According to DFT (LDA), Zn2SiO4 (I-42m) has an electron effective mass of 0.35 m₀.
According to DFT-HSE06, the (101) surface of Sr2PdIn2Sn4 (I4/mmm) (11.4 Å film) has a theoretical band gap Eg of 0.00 eV.
According to PET-OMAD-S (machine-learned potential), CuSnSb2 (I-42d) (remark: without LO-TO splitting) has a top zone-centre optical mode of 218 cm-1.
At the MACE-MPA-0 (machine-learned potential) level, a neutral Ag-on-S antisite (next to 2 Ag and 1 Sb) in AgSbS2 (P-1) (32-atom cell, from the pure elements) shows a formation energy of 1.80 eV.
According to r²SCAN+D3(BJ), Zr_{Ti} (site 1 of 2) in SnTi2NbS8 (C2, #5) (1 in 8) has a lattice constant a of 11.50 Å, a b-axis length of 7.076 Å, a c lattice constant of 6.126 Å, an average of the 6 shortest interatomic distances from the doping site of 2.547 Å and a change in average atomic volume of 1.125 %.
According to DFT-r2SCAN, the (101) facet of ZnHf4Mg (P4/mmm, #123) (12.2 Å film) has a theoretical band gap Eg of 0.00 eV.
At the DFT-r2SCAN level, La2AsSe (P4/mmm) shows a mean atomic volume of 29.1 Å^3/atom.
At the SevenNet-0 (machine-learned potential) level, Rh8Pt (I4/mmm) shows a lowest optical phonon frequency at Γ (imaginary shown as negative) of 85.30 cm-1.
Measurements on MnP4 (monoclinic 8-layer (8L), C2/c) find a band gap of 0.28 eV (single crystal, thermal gap, twice the resistivity activation energy, resistivity vs temperature). According to DD-r²SCANH, γ-manganese tetraphosphide has a theoretical largest energy gap near the Fermi level of 1.170 eV and a theoretical occupied-unoccupied gap of 1.170 eV.
According to PET-OMAD-S (machine-learned potential), the (100) facet of PtPdGe (P4/nmm, #129) (7.7 Å film) has a γ_surf of 1.41 J/m2.
At the DFT-PBEsol level, BaGe7As10P2 (P-1) shows an enthalpy of formation of -0.15 eV/atom.
Experiment gives V2O3 (R-3c) an ordered moment of 1.2 μB (for V). According to r²SCAN+rVV10, corundum-type divanadium trioxide (R-3c, #167) has an average DOS within approximately ±0.4 eV of the Fermi level of 0.486 states/eV per atom, a degree of spin polarisation around EF of 98.88 % and a largest on-site spin moment of 1.653 μ_B.
At the HSEsol level, Sn2TaS4Se2 (P1, #1) shows an average DOS within approximately ±0.4 eV of the Fermi level of 0.151 states/eV per atom.
According to DFT-r2SCAN, the (101) facet of ZnCuBa4 (P4/mmm, #123) (11.5 Å film) has a theoretical band gap Eg of 0.00 eV.
According to DFT-HSE06, Y_{i}[0] in Sn3Y2La3 (P63/mcm, #193) (32-atom cell, from the pure elements) (remark: doubtful: it includes the strain energy of another functional's geometry) has a formation energy of 2.01 eV.
According to DFT (LDA), As4Se3O4 (Amm2, #38) has an average DOS within approximately ±0.4 eV of the Fermi level of 0.095 states/eV per atom.
At the DFT-r2SCAN level, the (001) facet of BiCuO3 (P21/c, #14) (12.6 Å film) shows a theoretical band gap Eg of 0.72 eV.
At the AM05 level, Sb substituting for Ag (site 1 of 2) in 4H-Ag (P63/mmc) (1 in 36) (remark: doubtful: it includes the strain energy of another functional's geometry) shows a substitution energy E_sub of -0.14 eV.
According to PET-OMAD-S (machine-learned potential), AgCu3Al2 (P3m1) has a c44 of 38.44 GPa, a Poisson's ratio (Voigt–Reuss–Hill average) of 0.344, a speed of sound (longitudinal, polycrystalline) of 4.980 km s⁻¹, a S-wave velocity of the polycrystalline material of 2.426 km s⁻¹ and a Debye temperature from elastic wave velocities of 340.2 K.
According to DFT-PBEsol, V_{Zn}[0] (next to 1 Co, 2 Mg and 9 Zn) in Zn11CoMg (P-1, #2) (26-atom cell, from the pure elements) has a formation energy of 0.54 eV.
According to MS0, NaGa5S9 (P1) (far pair) has a theoretical largest energy gap near the Fermi level of 2.480 eV and a theoretical occupied-unoccupied gap of 0.000 eV.
According to DFT-HSE06, V_{Ni}[0] in NiCrGe (Cmcm, #63) (24-atom cell, from the pure elements) (remark: doubtful: it includes the strain energy of another functional's geometry) has a formation energy of 0.72 eV.
Experimentally, Bi8K2Se13 (β, P21/m) has an optical gap of 0.59 eV (infrared absorption). At the rev-vdW-DF2 level, alpha-Bi8K2Se13 shows a theoretical largest energy gap near the Fermi level of 0.740 eV and a theoretical occupied-unoccupied gap of 0.740 eV.
At the GAM level, NbAgSe3 (Cmcm, #63) shows a theoretical band gap Eg of 0.00 eV.
At the DFT-PBEsol level, the (001) facet of AlTi8 (I4/mmm, #139) (7.9 Å film) shows an average DOS within approximately ±0.2 eV of the Fermi level of 1.565 states/eV per atom.
At the TASK level, a two-dimensional structure of VTe2H (R3m, #160) (3 layers) shows an electron effective mass of 0.58 m₀.
According to HISS, the (110) surface of K2NiO2 (I4/mmm) (11.1 Å film) has an E_vac − E_VBM of 5.76 eV.
According to DFT-HSE06, the (10-10) facet of Al2GaP3 (P31m, #157) (5.8 Å film) has an E_vac − E_CBM of 4.27 eV.
At the DFT-HSE06 level, V3Nb2TiN6 (P1, #1) shows an average DOS within approximately ±0.4 eV of the Fermi level of 0.351 states/eV per atom.
According to HSE06+D3(BJ), AsSCl (P3m1, #156) has a hole conductivity effective mass (directional harmonic mean) of 0.929 m₀, a polycrystalline shear modulus in the Voigt-Reuss-Hill approximation of 17.83 GPa, a Young's modulus (Voigt–Reuss–Hill average) of 45.50 GPa, a c11 of 95.92 GPa, a c12 of 38.18 GPa and a c13 of 11.90 GPa.
According to DFT-r2SCAN, a sheet of Ti3Se2 (I4/mmm) (1 layer) (remark: doubtful: it includes the strain energy of another functional's geometry) has an enthalpy of formation of -1.04 eV/atom.
At the DFT-HSE06 level, the (100) facet of Ni2Co2Ru (C2/m, #12) (7.2 Å film) (remark: doubtful: it includes the strain energy of another functional's geometry) shows a γ_surf of 2.10 J/m2.